crystal	system	theory	remark	result
bare Ru(0001) surface	bis(ethylcyclopentadienyl)ruthenium adsorbed on a full inhibitor layer of thiophene (bound by thiophene → C4H4S*; 2.5 per nm²), less one molecule per cell,, supercell area of 1.57 nm²	transition-state theory on rev-vdW-DF2//r²SCAN+rVV10	not checked against measurements; with estimated vibrations	Arrhenius activation energy for molecular desorption (250 °C) 0.90 eV; 150 °C rate constant for desorption as the intact molecule, as log10(k/s⁻¹) 7.4; 250 °C rate constant for desorption as the intact molecule, as log10(k/s⁻¹) 9.5; 350 °C rate constant for desorption as the intact molecule, as log10(k/s⁻¹) 10.9
a-WO3 with 4.1 OH/nm² (W native oxide model)	Hf(NO3)4 adsorbed, supercell area of 1.46 nm²	transition-state theory on rev-vdW-DF2//r²SCAN+rVV10	not checked against measurements; one patch of a glass that a learned potential made	Arrhenius activation energy for molecular desorption (250 °C) 1.10 eV; 150 °C rate constant for desorption as the intact molecule, as log10(k/s⁻¹) 6.5; 250 °C rate constant for desorption as the intact molecule, as log10(k/s⁻¹) 9.0; 350 °C rate constant for desorption as the intact molecule, as log10(k/s⁻¹) 10.7; 450 °C rate constant for desorption as the intact molecule, as log10(k/s⁻¹) 11.9
a-SiO2 with an OH site density of 4.1 sites/nm²	3-hexyne adsorbed, supercell area of 1.45 nm²	transition-state theory on HSE06-D3(BJ)//r²SCAN+rVV10	not checked against measurements; one patch of a glass that a learned potential made; the slab has a lower form	Arrhenius activation energy for molecular desorption (250 °C) 0.81 eV; 150 °C rate constant for desorption as the intact molecule, as log10(k/s⁻¹) 6.7; 250 °C rate constant for desorption as the intact molecule, as log10(k/s⁻¹) 8.6; 350 °C rate constant for desorption as the intact molecule, as log10(k/s⁻¹) 9.8; 450 °C rate constant for desorption as the intact molecule, as log10(k/s⁻¹) 10.7
bare W(110) surface	bis(ethylbenzene)molybdenum adsorbed on a full inhibitor layer of aniline (bound by aniline → C6H6N* + ½ H2; 2.0 per nm²), supercell area of 1.48 nm²	transition-state theory on rev-vdW-DF2//r²SCAN+rVV10	not checked against measurements; a structure isn't fully relaxed; with estimated vibrations	Arrhenius activation energy for molecular desorption (250 °C) 0.90 eV; 150 °C rate constant for desorption as the intact molecule, as log10(k/s⁻¹) 7.7; 250 °C rate constant for desorption as the intact molecule, as log10(k/s⁻¹) 9.8; 350 °C rate constant for desorption as the intact molecule, as log10(k/s⁻¹) 11.2
a-HfO2 with an OH site density of 6.7 sites/nm²	tetrakis(tert-butoxo)hafnium adsorbed on a full inhibitor layer of bis(dimethylamino)dimethylsilane (bound by SiMe2(NMe2)2 + H* → SiC4H12N* + C2H7N; 1.7 per nm²), supercell area of 1.19 nm²	transition-state theory on r²SCAN+rVV10	not checked against measurements; crowded by its periodic images; one patch of a glass that a learned potential made; with estimated vibrations	Arrhenius activation energy for molecular desorption (250 °C) 1.05 eV; log10 A (s⁻¹), molecular desorption, 250 °C 20.8; 150 °C rate constant for desorption as the intact molecule, as log10(k/s⁻¹) 8.3; 250 °C rate constant for desorption as the intact molecule, as log10(k/s⁻¹) 10.7; 350 °C rate constant for desorption as the intact molecule, as log10(k/s⁻¹) 12.3
TiN(100) (clean surface)	bis(cyclopentadienyl)ruthenium adsorbed on a full inhibitor layer of butanethiol (bound by BuSH → C4H9S* + ½ H2; 5.6 per nm²), less one molecule per cell,, supercell area of 1.78 nm²	transition-state theory on r²SCAN+rVV10	not checked against measurements; the reference layer relaxed to a lower form; with estimated vibrations	Arrhenius activation energy for molecular desorption (250 °C) 0.42 eV; log10 A (s⁻¹), molecular desorption, 250 °C 16.3; 150 °C rate constant for desorption as the intact molecule, as log10(k/s⁻¹) 11.2; 250 °C rate constant for desorption as the intact molecule, as log10(k/s⁻¹) 12.2; 350 °C rate constant for desorption as the intact molecule, as log10(k/s⁻¹) 12.9
a-Al2O3 with an OH site density of 7.2 sites/nm²	phenol adsorbed, supercell area of 1.11 nm²	transition-state theory on r²SCAN+rVV10	not checked against measurements; includes a surface proton's move; one patch of a glass that a learned potential made; the slab has a lower form	Arrhenius activation energy for molecular desorption (250 °C) 1.24 eV; log10 A (s⁻¹), molecular desorption, 250 °C 18.1; 150 °C rate constant for desorption as the intact molecule, as log10(k/s⁻¹) 3.3; 250 °C rate constant for desorption as the intact molecule, as log10(k/s⁻¹) 6.1; 350 °C rate constant for desorption as the intact molecule, as log10(k/s⁻¹) 8.1; 450 °C rate constant for desorption as the intact molecule, as log10(k/s⁻¹) 9.4
amorphous Si3N4 film surface with NH2 and NH site densities of 4.3 and 4.3 nm⁻², respectively	MoO2Cl2 adsorbed on a full inhibitor layer of butyltrihydroxysilane (bound by Si(nBu)(OH)3 + NH2* → SiC4H11O3* + NH3; 3.4 per nm²), less one molecule per cell,, supercell area of 1.16 nm²	transition-state theory on optB88-vdW//r²SCAN+rVV10	not checked against measurements; one patch of a glass that a learned potential made; the reference layer relaxed to a lower form; the slab has a lower form; with estimated vibrations	Arrhenius activation energy for molecular desorption (400 °C) 1.31 eV; 250 °C rate constant for desorption as the intact molecule, as log10(k/s⁻¹) 5.4; 400 °C rate constant for desorption as the intact molecule, as log10(k/s⁻¹) 8.3; 550 °C rate constant for desorption as the intact molecule, as log10(k/s⁻¹) 10.1
bare Cu(111) surface	RuO4 adsorbed on a full inhibitor layer of butanethiol (bound by BuSH → C4H9S* + ½ H2; 6.1 per nm²), less one molecule per cell,, supercell area of 1.48 nm²	transition-state theory on rev-vdW-DF2//r²SCAN+rVV10	not checked against measurements; its electronic state is in doubt; with estimated vibrations	Arrhenius activation energy for molecular desorption (250 °C) 2.37 eV; 150 °C rate constant for desorption as the intact molecule, as log10(k/s⁻¹) -11.2; 250 °C rate constant for desorption as the intact molecule, as log10(k/s⁻¹) -5.8; 350 °C rate constant for desorption as the intact molecule, as log10(k/s⁻¹) -2.1
a-TiO2 with an OH site density of 4.1 sites/nm²	tetrakis(dimethylamido)titanium adsorbed on a full inhibitor layer of butanethiol (bound by BuSH + OH* → C4H9S* + H2O; 2.7 per nm²), supercell area of 1.46 nm²	transition-state theory on r²SCAN+rVV10	not checked against measurements; one patch of a glass that a learned potential made; with estimated vibrations	Arrhenius activation energy for molecular desorption (250 °C) 1.38 eV; log10 A (s⁻¹), molecular desorption, 250 °C 24.3; 150 °C rate constant for desorption as the intact molecule, as log10(k/s⁻¹) 7.9; 250 °C rate constant for desorption as the intact molecule, as log10(k/s⁻¹) 11.1
amorphous MoO3 surface bearing 4.1 OH groups per square nanometer, a model of the native oxide on Mo metal	acetylacetone (enol) adsorbed, supercell area of 1.46 nm²	transition-state theory on ωB97M-V//r²SCAN+rVV10	not checked against measurements; a structure isn't fully relaxed; one patch of a glass that a learned potential made	Arrhenius activation energy for molecular desorption (250 °C) 0.87 eV; 150 °C rate constant for desorption as the intact molecule, as log10(k/s⁻¹) 8.1; 250 °C rate constant for desorption as the intact molecule, as log10(k/s⁻¹) 10.1; 350 °C rate constant for desorption as the intact molecule, as log10(k/s⁻¹) 11.4; 450 °C rate constant for desorption as the intact molecule, as log10(k/s⁻¹) 12.4
bare Mo(110)	MoCl5 adsorbed on a full inhibitor layer of acetylacetone (enol) (bound by Hacac → C5H7O2* + ½ H2; 3.3 per nm²), less one molecule per cell,, 1.54 nm² cell	transition-state theory on r²SCAN+rVV10	not checked against measurements; with estimated vibrations	Arrhenius activation energy for molecular desorption (400 °C) 3.62 eV; log10 A (s⁻¹), molecular desorption, 400 °C 18.1; 250 °C rate constant for desorption as the intact molecule, as log10(k/s⁻¹) -16.9; 400 °C rate constant for desorption as the intact molecule, as log10(k/s⁻¹) -9.0; 550 °C rate constant for desorption as the intact molecule, as log10(k/s⁻¹) -4.1